Computed values

When a Fd$\bar{3}$m ZnRh$_{2}$O$_{4}$(110)/R3m CsGeI$_{3}$(11$\bar{2}$0) junction is calculated with r2SCAN+rVV10 with HSE06 band edges, the valence band offset (ZnRh$_{2}$O$_{4}$ relative to CsGeI$_{3}$) is -0.856 eV and the conduction band offset (ZnRh$_{2}$O$_{4}$ relative to CsGeI$_{3}$) is 1.01 eV.

We ran r2SCAN+rVV10 with HSE06 band edges on a P$\bar{3}$m1 Ge$_{2}$As$_{2}$Te$_{5}$(0001)/F$\bar{4}$3m InP(111)B junction and found that its valence band offset (Ge$_{2}$As$_{2}$Te$_{5}$ relative to InP) is -0.0378 eV and its conduction band offset (Ge$_{2}$As$_{2}$Te$_{5}$ relative to InP) is -0.968 eV.

We ran r2SCAN+rVV10 with HSE06 band edges on a Fm$\bar{3}$m Na$_{2}$S(110)/I$\bar{4}$2d CuGaSe$_{2}$(110) junction and found that its valence band offset (Na$_{2}$S relative to CuGaSe$_{2}$) is -1.46 eV and its conduction band offset (Na$_{2}$S relative to CuGaSe$_{2}$) is 0.767 eV.

When a Fm$\bar{3}$m LiCl(100)/Pm$\bar{3}$m SrTiO$_{3}$(100) junction is calculated with r2SCAN+rVV10 with HSE06 band edges, the valence band offset (LiCl relative to SrTiO$_{3}$) is -0.817 eV and the conduction band offset (LiCl relative to SrTiO$_{3}$) is 3.74 eV.

When R-3m B6As(0001) on P63/mmc MoTe2(0001) is calculated with r2SCAN+rVV10 with HSE06 band edges, the valence band offset (B$_{6}$As relative to MoTe$_{2}$) is -1.66 eV and the conduction band offset (B$_{6}$As relative to MoTe$_{2}$) is 0.524 eV.

When R-3c AlF3(0001) on R-3m Ba3V2O8(0001), fit 2 is calculated with r2SCAN+rVV10 with HSE06 band edges, the valence band offset (AlF$_{3}$ relative to Ba$_{3}$V$_{2}$O$_{8}$) is -8.84 eV and the conduction band offset (AlF$_{3}$ relative to Ba$_{3}$V$_{2}$O$_{8}$) is -3.43 eV.

When a P6$_{3}$/mmc InGaO$_{3}$(10$\bar{1}$0)/R$\bar{3}$m NaYS$_{2}$(0001) junction is calculated with r2SCAN+rVV10 with HSE06 band edges, the valence band offset (InGaO$_{3}$ relative to NaYS$_{2}$) is -1.73 eV and the conduction band offset (InGaO$_{3}$ relative to NaYS$_{2}$) is -1.62 eV.

When a Pmc2$_{1}$ AlGaN$_{2}$(010) [wurtzite (10-10)]/P6$_{3}$/mmc MoTe$_{2}$(0001) junction is calculated with r2SCAN+rVV10 with HSE06 band edges, the valence band offset (AlGaN$_{2}$ relative to MoTe$_{2}$) is -1.60 eV and the conduction band offset (AlGaN$_{2}$ relative to MoTe$_{2}$) is 1.58 eV.